crystal; symmetry; method; remark; alloy formation enthalpy from the Pnma parent compounds MgB4 and CaB4 [meV atom⁻¹]
CaMgB8; Pmn21; SCAN; doubtful: it includes the strain energy of another functional's geometry; 21.78